When NbCaB$_{4}$ (P6/mmm, No. 191) (temperature: 1600) is calculated with PET-MAD, by classical dynamics, the mean α$_{L}$ (300–1600 K) from uMLIP molecular dynamics is 10.8 ×10⁻⁶ K⁻¹.
When V$_{3}$C$_{2}$ (Cmcm, No. 63) (temperature: 1600) is calculated with PET-MAD, by classical dynamics, the mean α$_{L}$ (300–1600 K) from uMLIP molecular dynamics is 9.9 ×10⁻⁶ K⁻¹.
When Al$_{4}$Hf$_{2}$C$_{5}$ (R-3m, No. 166) (temperature: 1600) is calculated with PET-MAD, by classical dynamics, the mean α$_{L}$ (300–1600 K) from uMLIP molecular dynamics is 9.4 ×10⁻⁶ K⁻¹.